Computed values

When tetrahedral LiFeO2 is calculated with r2SCAN meta-GGA, the max. atomic moment is 3.54 μB, the magnetization is 0.00 T and the energy of the lowest non-ferromagnetic order relative to the ferromagnetic state is -374 meV per magnetic atom. Experimentally, LiFeO2 (tetragonal, I41/amd) has an ordered moment of 4.5 μB (for Fe, 77 K).

When K2Na3AuO4 (C2/m) is calculated with r²SCAN+rVV10, the ρ_calc is 4.17 g cm⁻³, the decomposition energy (negative if stable) is 7 meV/atom and the atomization energy per atom is 3.30 eV atom⁻¹.

We ran r²SCAN+rVV10 on Cs2FeSbS4 (C2) and found that its ρ_calc is 3.49 g cm⁻³, its decomposition energy (negative if stable) is 64 meV/atom and its atomization energy per atom is 3.63 eV atom⁻¹.

When As3PO2S4 (P-1) is calculated with r²SCAN+D4, the V/N is 23.2 Å^3/atom.

When isoferroplatinum (FePt3) is calculated with r2SCAN meta-GGA, the μ_0M (r2SCAN) is 0.00 T.

We ran r²SCAN+U on VO2 (Pmn21) and found that its ρ_calc is 4.65 g cm⁻³. In the lab, VO2 (monoclinic, P21/c) shows a density of 4.65 g/cm³ (X-ray density).

We ran r2SCAN meta-GGA on Si (I4/mcm) and found that its ρ_calc is 2.06 g cm⁻³ and its decomposition energy (negative if stable) is 159 meV/atom. As measured, Si (cubic, Fd-3m) has a density of 2.33 g/cm³ (298 K).

We ran r²SCAN+U+rVV10 on NiMn6Cl14 (P-3) and found that its ρ_calc is 3.22 g cm⁻³ and its decomposition energy (negative if stable) is 24 meV/atom.